Simulation summary

Q: What does r2SCAN give for Al on Ca's site in Al2Ca (space group Fd-3m)?
A: The ΔV_rel, 192-site supercell is -11.9 Å³, the distance from the point-defect atom to the closest aluminum atom is 3.28 Å and the Q_Bader(Al), defect atom is 0.03 e.

Q: What does HISS + transition-state theory with a kT/h prefactor give for O-vacancy defect near the interface between GeO₂ and Ge(001) (0.6 Å into the amorphous GeO2 from interface 1, total charge 0, reaction: Ge-Ge + H2O → Ge-OH + H-Ge) (remark: one path at one site in one model; an end point may not be fully relaxed; may include a change elsewhere in the stack; not checked against measurements)?
A: The log₁₀ of the forward reaction rate (s⁻¹) including zero-point energy at 125 °C is 6.9, the log₁₀ of the forward reaction rate (s⁻¹) including zero-point energy at 400 °C is 9.6, the zero-point-corrected log10 of the reverse reaction rate in s⁻¹ at 125 °C is -3.0 and the zero-point-corrected log10 of the reverse reaction rate in s⁻¹ at 400 °C is 3.7.